r2SCAN+rVV10 predicts that the ligand transfer F* + Hacac → acac* + HF, which hands acac to a top Hf atom (originally bonded to 6 F) on non-crystalline HfF4 (1.39 nm² slab cell) (remark: one site of one small amorphous model) has an O-Hf separation at the saddle point (bond formed in the reaction) of 2.07 Å, a H-F separation at the saddle point (bond formed in the reaction) of 1.22 Å, a hydrogen-oxygen distance in the transition-state geometry, for the bond that breaks of 1.13 Å, a fluorine-hafnium distance in the transition-state geometry, for the bond that breaks of 2.13 Å and a lower-bound estimate of the imaginary harmonic frequency at the transition state of 437 cm⁻¹.
r2SCAN+rVV10 predicts that the etch step *Hf + *OH + HF(g) + NH3(g) → *Hf-F + H2O(g) + NH3(g) (HF turning OH into H2O, with NH3 as the proton's relay) on aminated monoclinic HfO2(001) surface carrying 3.8 μ-NH2 and 3.8 μ-OH groups per nm² (1.06 nm² slab cell) (remark: the surface is metastable, as it has a lower form) has an O-Hf interatomic distance at the saddle point, longer of two bonds the reaction breaks of 2.31 Å and a lower-bound estimate of the imaginary harmonic frequency at the transition state of 582 cm⁻¹.